Computed values

gas-phase reaction GaEtCl2 → GaHCl2 + C2H4 / ωB97M(2)//PBE0-D3(BJ) (remark: the same calculation in ωB97M-V missed its lab check) / one-step enthalpy of the transition state relative to the reactants at 298 K 199.3 kJ/mol